{"compound": "Al2InGa3As4N2", "space_group": "No. 8", "method": "AM05", "remark": "doubtful: it includes the strain energy of another functional's geometry", "energy of mixing from Al2InGa3As6 and Al2InGa3N6 in the P31m structure [meV/atom]": 125.4}